Computed values

| crystal | case | method | remark | result |
|---|---|---|---|---|
| α-AlF3(11-20) | ligand transfer F* + Hacac → acac* + HF, which hands acac to a top Al atom (originally bonded to 5 F), 1.39 nm² cell | ωB97M-V//r2SCAN+rVV10 | not checked against measurements; the product has a lower form | reaction energy (from the separated reactants to the separated products) -0.97 eV; desorption energy of the gaseous product 1.48 eV |
| decomposition of adsorbed CCHCHCHC to adsorbed CHCHC and adsorbed CHC on the Ir(100) surface | - | rev-vdW-DF2 | not checked against measurements | reaction energy (each species adsorbed separately) -0.04 eV |
| the reaction SiH3Cl* → SiH3* + Cl* on Si-terminated C54-TiSi2(111) precovered with 5.9 I per nm² | 1.36 nm² cell | RPBE//rev-vdW-DF2 | not checked against measurements; the surface itself rearranges; the layer has a lower arrangement that the search missed | reaction energy (each species adsorbed separately) 0.54 eV |
| (0001) face of β-Si3N4 bearing 6.0 NH2 and 6.0 NH per 100 Å² | reaction N-H* + N-Ti(NMe2)3* → (N)2Ti(NMe2)2* + HNMe2 (later ligand exchange; following N-H* + Ti(NMe2)4 → N-Ti(NMe2)3* + HNMe2; the grafted Ti is bonded to one NH of the surface), cell area 1.50 nm² | rev-vdW-DF2//r2SCAN+rVV10 | not checked against measurements; may be largely strain | reaction energy (to the separated products) 0.57 eV; reaction energy (to the adsorbed products, before desorption) 0.20 eV; desorption energy of the gaseous product 0.37 eV |
| bare Rh(111) | reaction MoCl4* → MoCl3* + Cl* (further dissociation; following MoCl5 → MoCl4* + Cl*; the grafted Mo is bonded to three Rh of the surface), 0.99 nm² cell | rev-vdW-DF2//r2SCAN+rVV10 | not checked against measurements; its electronic state is in doubt; r2SCAN+rVV10's magnetism here may be an artefact | reaction energy 0.28 eV; reaction energy (to the product, at the best site found) -0.27 eV |
| α-cristobalite SiO2(101) with 4.9 single silanols per nm² | reaction O-Zr(C5H5)(NMe2)2* + O3 → O-Zr(C5H5)(NMe2)(NMeCH2-OOOH)* (oxidant's insertion; following O-H* + ZrCp(NMe2)3 → O-Zr(C5H5)(NMe2)2* + HNMe2; the grafted Zr is bonded to one O of the surface), 1.63 nm² cell | HSE06-D3(BJ)//r2SCAN+rVV10 | not checked against measurements | reaction energy (from the separated reactants to the product) -2.69 eV |
| the reaction AlH2(dmap)* → AlH(dmap)* + H* on Al-terminated NiAl(100) | dmap: 1-dimethylamino-2-propoxide | optB88-vdW//rev-vdW-DF2 | this method puts whole depositions too far uphill | reaction energy (each species adsorbed separately) 0.14 eV |
| Ge(110), with one H on each top Ge atom | etch step F2(g) → F (on the site's neighbour Ge) + F (on the site's own Ge), with the surface's Ge-Ge (the named bond) parted (the first reaction of F2 near the Ge-Ge chain bond of (*Ge)(*GeH)2GeF), 1.36 nm² cell | HSE06-D3(BJ)//r2SCAN+rVV10 | not checked against measurements | reaction energy (from the separated reactants to the product) -5.46 eV |
| amorphous-phase Al3O3N | reaction Al-O + HBr → Al-Br + H-O of one molecule with one Al-O bond, one 1.93 Å bond screened for low product energy, nearest neighbours 5 O for the attacked Al and 3 Al for the leaving O, whose remaining bonds lie 113° and 124° from this one | rev-vdW-DF2 on r2SCAN+rVV10 geometries | the same calculation in r2SCAN+rVV10 missed its lab check on reaction energies; a learned potential made the glass; other bonds change too; the search is unsure in glasses with a metal; the molecule falls apart with no barrier | reaction energy (from the free gas and the empty glass, negative if favourable) 1.19 eV |
| loss of one H atom from adsorbed HCHO to the Mo(110) surface, leaving HCO* and H*, at a CH2CHCHCH2 precoverage of 1.8 per nm² | supercell area of 1.12 nm² | optB88-vdW//rev-vdW-DF2 | not checked against measurements; the layer has a lower arrangement that the search missed | reaction energy (each species adsorbed separately) -0.50 eV |
| loss of one H atom from adsorbed CH3CHCH2 to the Al/Ru-terminated RuAl(110) surface, leaving CH3CHCH* and H* | - | r2SCAN+rVV10//rev-vdW-DF2 | not checked against measurements; the slab's lower magnetic state isn't used | reaction energy (each species adsorbed separately) -0.32 eV |
| amorphous-phase SrTiO3 | reaction Ti-O + HF → Ti-F + H-O of one molecule with one Ti-O bond, at one 1.79 Å bond between the attacked Ti (bonded to 5 O) and the leaving O (bonded to 2 Ti and 1 Sr, at 106° and 157° to the bond), selected for its low transition state | PBE0-D3(BJ) on r2SCAN+rVV10 geometries | the same calculation in r2SCAN+rVV10 missed its lab check on reaction energies; a learned potential made the glass; other bonds change too; the search is unsure in glasses with a metal; the molecule falls apart with no barrier; the attacked bond doesn't fully break | reaction energy (from the free gas and the empty glass, negative if favourable) -1.47 eV |
| clean strained Si(001)-(2×1), ε_∥ = +1.5% | reaction Sn (adatom) + Si (top layer) → Sn (top layer) + Si (adatom) (an adatom's exchange into the top layer), 2.44 nm² supercell | HSE06-D3(BJ)//r2SCAN+rVV10 | not checked against measurements; its electronic state is in doubt | reaction energy 0.19 eV |
| Zn(Me-amd) dissociation on Co(0001) (Zn(Me-amd)* → Zn* + Me-amd*) | Me-amd: N,N'-dimethylacetamidinate | optB88-vdW//rev-vdW-DF2 | this method puts whole depositions too far uphill | reaction energy (each species adsorbed separately) -0.42 eV |
| amorphous SiOCN with 11% H (modelled as Si40O40N18C10H14) | reaction Si-N + CH3OH → Si-OCH3 + H-N of one molecule with one Si-N bond, at one 1.72 Å bond picked as typical, with the attacked Si bonded to 2 O and 2 N, and the leaving N to 3 Si at angles of 122° and 127° to the bond | PBE0-D3(BJ) on r2SCAN+rVV10 geometries | the same calculation in r2SCAN+rVV10 missed its lab check on reaction energies; the glass is a bond-switching model; other bonds change too; the attacked bond doesn't fully break | reaction energy (from the free gas and the empty glass, negative if favourable) 1.01 eV |
| reaction Ni(tmeda)Cl* + Al(CH3)2Cl2* → Ni(tmeda)(CH3)Cl* + Al(CH3)Cl2* on Al-terminated Ni2Al3(10-11) | tmeda: tetramethylethylenediamine | rev-vdW-DF2 | this method puts whole depositions too far uphill; a bond is so stretched that an adsorbate may be little more than its pieces | reaction energy (each species adsorbed separately) 0.06 eV |